Simulation summary

Formula  Case  Method  Remark  Result
amorphous Ga-Zn oxide (Ga:Zn = 1:1)  O atom (neighbours Ga at 1.84 Å (which has 4 O), Zn at 1.98 Å (4 O), Zn at 2.04 Å (4 O), Zn at 2.21 Å (4 O)), defect-free, quenched sample 1  r2SCAN ΔSCF  not checked against measurements; a learned potential made the glass  O 1s binding energy relative to the average for oxygen in the defect-free film 0.08 eV
TiN(001)/a-HfO2/a-SiO2/TiN(001) with 1.7 nm⁻² of excess O  O atom (bonded to 3 Hf at 2.01 to 2.36 Å; 2.8 Å from the defect's centre; 4.3 Å into the amorphous HfO2 from the electrode's outer plane) at C on O's site (2.1 Å into the amorphous HfO2 from the electrode's outer plane) in a stack  PBEsol ΔSCF on r2SCAN geometries  atoms' shifts narrowly missed their lab check; one small model of the interface; includes a wider rearrangement of the stack; the shift's zero is unsure by a few tenths of an eV  ΔBE(O 1s) vs. the defect-free a-HfO2 average at 3–5.5 Å from the metal -0.27 eV; initial-state term of ΔE_B(O 1s) relative to the mean E_B at 3–5.5 Å from the metal in defect-free amorphous HfO2 -0.13 eV; core-hole screening contribution to the O 1s binding energy shift, referenced to the average over sites 3–5.5 Å from the metal in defect-free a-HfO2 -0.14 eV
InGaZnO4 with an amorphous structure  O atom (of those within 4 Å) whose 1s level changes most at an O vacancy (charge 0)  LAK ΔSCF on r2SCAN geometries  not checked against measurements; a learned potential made the glass; some sites may ionize in a larger cell; some sites include a lasting rearrangement of the glass  average O 1s binding energy shift of the 5 O atoms coordinated by 1 In, 1 Ga and 2 Zn, with respect to the O average in the defect-free film 0.20 eV; O 1s core-level shift (CLS) from the mean O 1s binding energy of the defect-free film, averaged over the 4 sites with 1 In and 3 Zn nearest neighbours -0.32 eV
TiN(001)/a-HfO2/TiN(001) stack with 5.2 extra O atoms per nm²  O atom (bonded to 1 Ti at 1.80 Å and 2 Hf at 2.08 to 2.21 Å; bonded to the added Ti; 3.9 Å into the amorphous HfO2 from the electrode's outer plane) at Ti on Hf's site (2.6 Å into the amorphous HfO2 from the electrode's outer plane) in a stack  LAK ΔSCF on r2SCAN geometries  atoms' shifts narrowly missed their lab check; one small model of the interface; the stack has a lower, rebuilt form  O 1s core-level shift relative to the same atom in the defect-free structure 0.05 eV
zircon (ZrSiO4)  interstitial H atom (H_i), charge +1, atom: O with 1 H at 1.00 Å, 1 Si at 1.71 Å and 2 Zr at 2.32 to 2.49 Å, 1.0 Å from the defect  HSE06 ΔSCF on r2SCAN geometries  such values missed their lab check  O 1s core-level shift (CLS) referenced to the ideal bulk crystal 2.84 eV
non-crystalline In–Ga–Zn oxide with [In]:[Ga]:[Zn] = 1:2:1  O atom (of a hydroxyl; neighbours Ga at 1.89 Å (which has 4 O), Ga at 2.19 Å (5 O); H at 0.999 Å; 1.0 Å from the defect) at an O vacancy holding two H (charge +2; as one H on metal and a hydroxyl; the missing O was bonded to 1 In, 2 Ga and 1 Zn; nearest metals Ga at 1.7 Å, Ga at 2.2 Å, In at 2.4 Å, Zn at 2.5 Å and Zn at 3.6 Å)  r2SCAN ΔSCF  a learned potential made the glass; without the cell's charged background, about 0.2 eV higher per unit of positive charge  O 1s binding energy relative to the average for oxygen in the defect-free film 0.86 eV
non-crystalline In–Ga–Zn oxide with [In]:[Ga]:[Zn] = 1:3:2  O atom (neighbours Ga at 1.92 Å (which has 4 O), Ga at 1.97 Å (4 O), In at 2.18 Å (5 O); 2.51 Å from the defect) at an O vacancy (charge +2; the missing O was bonded to 1 In and 2 Ga; nearest metals Ga at 2.3 Å, In at 2.3 Å, Ga at 2.8 Å, Ga at 3.2 Å and Ga at 3.2 Å)  r2SCAN ΔSCF  not checked against measurements; a learned potential made the glass; without the cell's charged background, about 0.2 eV higher per unit of positive charge  O 1s binding energy relative to the average for oxygen in the defect-free film 0.55 eV
non-crystalline In–Ga–Zn oxide with [In]:[Ga]:[Zn] = 1:3:6  O atom (neighbours Ga at 1.80 Å (which has 4 O), Zn at 1.93 Å (4 O), Zn at 1.99 Å (4 O); 3.05 Å from the defect) at interstitial H (charge -1; as H on metal; nearest metals Ga at 1.6 Å, Zn at 2.0 Å, Zn at 2.1 Å, Zn at 3.2 Å and Zn at 3.3 Å)  r2SCAN ΔSCF  not checked against measurements; a learned potential made the glass; usually not the lowest form at this charge; without the cell's charged background, about 0.2 eV higher per unit of positive charge  O 1s binding energy relative to the average for oxygen in the defect-free film -0.46 eV
argutite (GeO2)  O vacancy paired with an Al atom occupying a Ge lattice site (V_O–Al_Ge), charge -1, atom: O with 1 Al at 1.86 Å and 2 Ge at 1.87 to 1.89 Å, 1.9 Å from the defect  r2SCAN ΔSCF  such values missed their lab check  O 1s core-level shift (CLS) referenced to the ideal bulk crystal -0.52 eV; O 1s BE shift due to initial-state effects, relative to the perfect lattice -0.64 eV; final-state contribution to the O 1s core-level shift relative to the perfect crystal 0.12 eV
amorphous Ga2O3  O atom (of a hydroxyl; neighbours Ga at 1.87 Å (which has 4 O), Ga at 1.95 Å (5 O); H at 1.002 Å; 1.0 Å from the defect) at interstitial H (charge +1; as a hydroxyl; nearest metals Ga at 2.4 Å, Ga at 2.4 Å, Ga at 2.7 Å, Ga at 2.7 Å and Ga at 2.7 Å)  HSE06 ΔSCF on r2SCAN geometries  a learned potential made the glass; without the cell's charged background, about 0.2 eV higher per unit of positive charge  O 1s binding energy relative to the average for oxygen in the defect-free film 1.03 eV
W/a-Al2O3/W junction with (110)-oriented electrodes  O atom (bonded to 4 Al at 1.87 to 2.05 Å; 3.7 Å into the amorphous Al2O3 from the electrode's outer plane) in a stack  r2SCAN ΔSCF  atoms' shifts narrowly missed their lab check; one small model of the interface; the stack has a lower, rebuilt form; the shift's zero is unsure by a few tenths of an eV  O 1s XPS chemical shift referenced to the average binding energy of amorphous Al2O3 sites 3 to 5.5 Å from the metal 0.18 eV
amorphous In-Ga-Zn oxide (In:Ga:Zn = 4:2:3)  O atom (neighbours In at 2.11 Å (which has 5 O), In at 2.14 Å (6 O), In at 2.18 Å (5 O); 2.56 Å from the defect) at an O vacancy (charge +2; the missing O was bonded to 1 In, 2 Ga and 1 Zn; nearest metals In at 2.2 Å, Ga at 2.2 Å, Ga at 2.4 Å, Zn at 3.1 Å and Ga at 3.2 Å)  HSE06 ΔSCF on r2SCAN geometries  not checked against measurements; a learned potential made the glass; the structure isn't a minimum in HSE06; without the cell's charged background, about 0.2 eV higher per unit of positive charge  O 1s binding energy relative to the average for oxygen in the defect-free film 0.15 eV